First-principles data

Cr2InS4 (I41/amd), Sn substituting for Cr, 1 in 8; PBEsol+DMFT; highest long-lived on-site d-electron moment in the paramagnetic (PM) phase 3.401 μ_B; max. instantaneous d moment 3.600 μ_B
intermetallic ScHfRuCo (F-43m), substitutional iridium on the cobalt site, on 1 of 8 sublattice sites; PBEsol+DMFT; highest long-lived on-site d-electron moment in the paramagnetic (PM) phase 0.345 μ_B; max. instantaneous d moment 1.465 μ_B
Si2CN4 (Aea2), substitutional rhodium on the silicon site, dopant: Rh, 12.5%; PBEsol+DMFT; highest long-lived on-site d-electron moment in the paramagnetic (PM) phase 0.471 μ_B; max. instantaneous d moment 1.310 μ_B
intermetallic CrPd9Ag2 (P4/mmm); PBEsol+DMFT (remark: not the ground state); highest long-lived on-site d-electron moment in the paramagnetic (PM) phase 4.206 μ_B; max. instantaneous d moment 4.312 μ_B
intermetallic WIr3Co2, slab cut parallel to the (110) plane, film thickness ~8 Å, plane indexed on the ordered lattice; PBEsol+DMFT; highest long-lived on-site d-electron moment in the paramagnetic (PM) phase 1.145 μ_B; max. instantaneous d moment 1.744 μ_B; quasiparticle mass enhancement factor m*/mb 1.678
Mg6Nb4O15F (Cm); PBEsol+DMFT; highest long-lived on-site d-electron moment in the paramagnetic (PM) phase 0.885 μ_B; max. instantaneous d moment 1.503 μ_B
intermetallic FeCo2Pt (110) (P4mm), 3.7 Å thick layer; PBEsol+DMFT; highest long-lived on-site d-electron moment in the paramagnetic (PM) phase 2.739 μ_B; max. instantaneous d moment 2.909 μ_B
Nb8Rh (I4/mmm), (110) surface, 6.8 Å film; PBEsol+DMFT; highest long-lived on-site d-electron moment in the paramagnetic (PM) phase 0.172 μ_B; max. instantaneous d moment 1.785 μ_B; quasiparticle mass enhancement factor m*/mb 1.141
NbCo2Ni (R-3m), (0001) surface, 6.2 Å film; PBEsol+DMFT; highest long-lived on-site d-electron moment in the paramagnetic (PM) phase 0.495 μ_B; max. instantaneous d moment 1.782 μ_B; quasiparticle mass enhancement factor m*/mb 1.806
intermetallic FeCo2Ni4 (R3m), substitutional lithium on the nickel site (next to 3 Co and 9 Ni), dopant: Li, 25%; PBEsol+DMFT; highest long-lived on-site d-electron moment in the paramagnetic (PM) phase 1.990 μ_B; max. instantaneous d moment 2.460 μ_B
FePd6Zn5 (C2/m), (100) surface, 13.0 Å film; PBEsol+DMFT; highest long-lived on-site d-electron moment in the paramagnetic (PM) phase 2.751 μ_B; max. instantaneous d moment 2.847 μ_B
MnFeSnF6 (C2); PBEsol+DMFT; highest long-lived on-site d-electron moment in the paramagnetic (PM) phase 4.912 μ_B; max. instantaneous d moment 4.920 μ_B